First-principles data

formula; case; method; remark; molecular adsorption energy (negative if bound) [eV]
methylated amorphous SiO2 with 2.8 Si-CH3/nm² and 1.4 OH/nm² (model of SiOCH); "bis(acetylacetonato)dicarbonylruthenium adsorbed on a full inhibitor layer of bis(dimethylamino)dimethylsilane (bound by SiMe2(NMe2)2 + H* → SiC4H12N* + C2H7N; 0.7 per nm²), lateral cell area: 1.45 nm²"; optB88-vdW//r2SCAN+rVV10; "not checked against measurements; one patch of a glass that a learned potential made; the slab may have a lower form"; -1.11
a-HfO2 (6.7 OH/nm²); benzoic acid adsorbed, lateral cell area: 1.19 nm²; optB88-vdW//r2SCAN+rVV10; "not checked against measurements; one patch of a glass that a learned potential made"; -1.74
amorphous Al2O3 with 7.2 OH per nm²; "Mo(CO)6 adsorbed on a full inhibitor layer of (dimethylamino)dimethyl(octyl)silane (bound by SiMe2(nOct)(NMe2) + H* → SiC10H23* + C2H7N; 2.7 per nm²), less one molecule per cell,, 1.11 nm² cell"; optB88-vdW//r2SCAN+rVV10; "not checked against measurements; one patch of a glass that a learned potential made; the slab has a lower form"; -0.75
clean TiN (100) facet; "MoCl5 adsorbed on a full inhibitor layer of pyridine (bound by pyridine → C5H4N* + ½ H2; 4.5 per nm²), less one molecule per cell,, lateral cell area: 1.78 nm²"; r2SCAN+rVV10; not checked against measurements; -3.55
a-Si3N4 surface bearing 4.3 NH2 groups and 4.3 NH groups per nm²; "Mo(CO)6 adsorbed on a full inhibitor layer of pivalic acid (bound by tBuCOOH + NH2* → C5H9O2* + NH3; 3.4 per nm²), lateral cell area: 1.16 nm²"; ωB97M-V//r2SCAN+rVV10; "not checked against measurements; one patch of a glass that a learned potential made; the slab has a lower form"; -0.42
clean ruthenium (0001) surface; "tricarbonyl(trimethylenemethane)ruthenium adsorbed on a full inhibitor layer of 1,2,4-triazole (bound by triazole → C2H3N3*; 3.8 per nm²), less one molecule per cell,, lateral cell area: 1.57 nm²"; optB88-vdW//r2SCAN+rVV10; "not checked against measurements; it binds more strongly between the inhibitors"; -0.93
bare W(110); "MoO2Cl2 adsorbed on a full inhibitor layer of acetylacetone (enol) (bound by Hacac → C5H7O2* + ½ H2; 2.7 per nm²), 1.48 nm² cell"; r2SCAN+rVV10; "not checked against measurements; it binds more strongly between the inhibitors"; -0.64
clean copper (111) surface; diethyl disulfide adsorbed, lateral cell area: 0.88 nm²; r2SCAN+rVV10; crowded by its periodic images; -1.44
clean molybdenum (110) surface; "MoO2Cl2 adsorbed on a full inhibitor layer of phenol (bound by phenol → C6H5O* + ½ H2; 2.6 per nm²), lateral cell area: 1.54 nm²"; rev-vdW-DF2//r2SCAN+rVV10; not checked against measurements; -0.62